Simulation summary

Crystal; Symmetry; Method; Highest plasma frequency of any direction [eV]; Ratio of the middle to the lowest plasma frequency
La2Os2I; P63/mmc; r²SCAN+rVV10; 2.36; 1.7